Simulation summary

PBEsol predicts that rhombohedral CrO3Y (R-3c, rhombohedral) (remark: not the ground state) has a lowest optical phonon at the zone centre (negative if imaginary) of -101.1 cm⁻¹.
LDA gives Li2TiI6 (R-3) a lowest optical phonon at the zone centre (negative if imaginary) of 51.99 cm⁻¹.
r²SCAN predicts that rhombohedral Br2IK (R-3m, rhombohedral) has a lowest optical phonon at the zone centre (negative if imaginary) of 55.14 cm⁻¹, a mean electronic relative permittivity of 2.861, a long-wavelength refractive index (mean over directions) of 1.692 and a birefringence (extraordinary less ordinary index) of 0.636.
rVV10 predicts that ZrTe2 (R-3m) (+2.4% uniaxial strain along [11-20], other dimensions held) has a lowest optical phonon at the zone centre (negative if imaginary) of 89.58 cm⁻¹.
PBEsol0+SOC predicts that tetragonal Cd2CsP2Rb (P4mm, tetragonal) (biaxial ε∥ = -1.6%, (001) plane) has a lowest optical phonon at the zone centre (negative if imaginary) of 64.24 cm⁻¹.
r²SCAN predicts that tetragonal LaPd2TiZn (I-4m2, tetragonal) has a lowest optical phonon at the zone centre (negative if imaginary) of 77.61 cm⁻¹.
MACE-MPA-0+D3(BJ) (machine-learned potential) predicts that triclinic Ba2SeSr2Te7Ti2 (P1, triclinic) (P = 2 GPa) has a lowest optical phonon at the zone centre (negative if imaginary) of 36.13 cm⁻¹.
PBEsol gives tetragonal AgAsSe4Zn (I-4, tetragonal) a lowest optical phonon at the zone centre (negative if imaginary) of 48.12 cm⁻¹.
HSE06 gives tetragonal CdHg2S5Zn2 (I-4m2, tetragonal) (in the CdHg2Zn2Se5 lattice) a lowest optical phonon at the zone centre (negative if imaginary) of 24.11 cm⁻¹.
PBE0 predicts that hexagonal InKO2 (P63/mmc, hexagonal) has a lowest optical phonon at the zone centre (negative if imaginary) of 51.97 cm⁻¹.
PET-OMAD-S (machine-learned potential) predicts that infinite-layer CuO2Sr has a lowest optical phonon at the zone centre (negative if imaginary) of 142.3 cm⁻¹.
HSE06 gives Zr2TaIn (P4/mmm) a lowest optical phonon at the zone centre (negative if imaginary) of 112.2 cm⁻¹.
PBEsol predicts that tetragonal Al2Cu4HfZn (P4/mmm, tetragonal) has a lowest optical phonon at the zone centre (negative if imaginary) of 67.18 cm⁻¹.
HSE06 predicts that trigonal As4Ba3Cu2Mg2 (P-3m1, trigonal) has a lowest optical phonon at the zone centre (negative if imaginary) of 47.13 cm⁻¹.
PBEsol gives orthorhombic CoO3Sr2 (Immm, orthorhombic) a lowest optical phonon at the zone centre (negative if imaginary) of 121.9 cm⁻¹.
PBEsol gives orthorhombic Fe2IrPb4RuSr2 (C222, orthorhombic) a lowest optical phonon at the zone centre (negative if imaginary) of -52.91 cm⁻¹.